DFT results

formula; symmetry; system; functional; result
Cd3HgSe2Te2; Pmm2; As substituting for Te (next to 4 Cd), under -1% of biaxial strain in the (001) plane ({001} on the underlying tetragonal axes), 12.5% As; DFT (LDA); "lattice constant a 4.380 Å; lattice constant b 4.383 Å; lattice constant c 12.44 Å; mean distance from the doped site to its 4 nearest neighbours 2.553 Å; change in volume per atom -0.994 %"
GaInN2; Cm, no. 8; -; DFT-PBE; "lattice constant a 12.59 Å; lattice constant b 3.386 Å; lattice constant c 8.048 Å; density 6.391 g/cm³; mean distance to the nearest neighbour 2.019 Å; β of the conventional cell 104.9 °"
pyrochlore lanthanum zirconium oxide; -; Cl_O defect (next to 4 La), 1 in 28; DFT-PBE; "lattice constant a 11.01 Å; mean distance from the doped site to its 4 nearest neighbours 2.696 Å; change in volume per atom 4.144 %"
4H-zinc(II) sulfide; P6_3mc, no. 186; Ga_Zn defect (site 2 of 2), 6.25% Ga; DFT-PBE; "lattice constant a 3.865 Å; lattice constant c 12.64 Å; mean distance from the doped site to its 4 nearest neighbours 2.457 Å; change in volume per atom 1.533 %"